Within r2SCAN shifted to the HSE06 gap + spin-orbit coupling, Ba3Pb2(BO3)3Br [C222_1] is found to have a n(0) of 1.94, a high-frequency dielectric constant of 3.77, a n(589 nm) of 2.00, a long-wavelength birefringence of 0.013, a birefringence at 589 nm of 0.018 and a V-number of 24.